Simulation summary

crystal & case & method & remark & initial-state O 1s binding-energy shift (relative to its element's mean in the defect-free film) [eV] & initial-state O 1s binding-energy shift (relative to the same atom without the defect) [eV] \\
\hline
amorphous Ga-Zn oxide (Ga:Zn = 1:5) & O atom (bonded to 3 Zn; 2.77 Å from the defect) at interstitial H (charge +1; as a hydroxyl; nearest metals Ga at 2.5 Å, Zn at 2.6 Å, Zn at 2.9 Å, Zn at 2.9 Å and Zn at 3.0 Å) & DFT (r2SCAN) & not checked against measurements; a learned potential made the glass; without the cell's charged background, about 0.2 eV higher per unit of positive charge; with the core hole its sign may differ & -0.29 & 0.22 \\